Simulation summary

compound  case  method  remark  isotropic ¹⁷O hyperfine coupling [MHz]  principal ¹⁷O hyperfine value (smallest in size) [MHz]  principal ¹⁷O hyperfine value (middle in size) [MHz]  principal ¹⁷O hyperfine value (largest in size) [MHz]
amorphous InGaZnO4  O atom (neighbours Ga at 1.79 Å (which has 3 O), Zn at 1.94 Å (4 O), Zn at 1.95 Å (4 O); 3.01 Å from the defect) at an O vacancy (charge +1; the missing O was bonded to 2 Ga and 1 Zn; nearest metals Ga at 1.7 Å, Zn at 1.9 Å, In at 2.8 Å, Ga at 2.8 Å and In at 3.4 Å)  LAK on r2SCAN geometries  not checked against measurements; a learned potential made the glass; this form is never the stable one in HSE06  -43.5  -30.5  -31.0  -69.1